Calculated properties

HSE06+D3(BJ) predicts that AgBrCl in #11 has an average DOS within approximately ±0.2 eV of the Fermi level of 0.548 states/eV per atom, an arithmetic mean of the Voigt and Reuss shear moduli of 8.39 GPa, a Young's modulus (Voigt–Reuss–Hill average) of 22.58 GPa and a ν_H of 0.345.
MS-PBEl gives NiCuZnAl in #99 an average DOS within approximately ±0.2 eV of the Fermi level of 0.336 states/eV per atom and a mean Fermi velocity ⟨v_F⟩ of 8.171 10⁵ m/s.
DFT-LDA predicts that MgSr2Al7 in #115 (on the lattice of MgLa2Al7) (remark: doubtful) has an average DOS within approximately ±0.2 eV of the Fermi level of 0.250 states/eV per atom.
DFT (PBEsol) gives Mg4AgCu in #97 an average DOS within approximately ±0.2 eV of the Fermi level of 0.347 states/eV per atom, a directionally averaged bare plasma frequency of 7.126 eV, a ħω_p,ab of 7.376 eV, an intraband plasma frequency ω_p (E ∥ c) of 6.599 eV, a direction-averaged ρλ of 10.69 10⁻¹⁶ Ω m² and a (ρλ)_ab of 10.11 10⁻¹⁶ Ω m².
r2SCAN meta-GGA predicts that dimanganese nitride in #194 has an average DOS within approximately ±0.2 eV of the Fermi level of 0.827 states/eV per atom.
r2SCAN meta-GGA gives SrLaNi4 in F-43m an average DOS within approximately ±0.2 eV of the Fermi level of 0.781 states/eV per atom, a directionally averaged bare plasma frequency of 3.095 eV and a direction-averaged ρλ of 14.01 10⁻¹⁶ Ω m².
r2SCAN meta-GGA gives HfNbS2Te2 in #156 an average DOS within approximately ±0.2 eV of the Fermi level of 0.567 states/eV per atom.
vdW-DF3-opt2 predicts that WSi in #198 (on the lattice of CrSi) has an average DOS within approximately ±0.2 eV of the Fermi level of 0.487 states/eV per atom.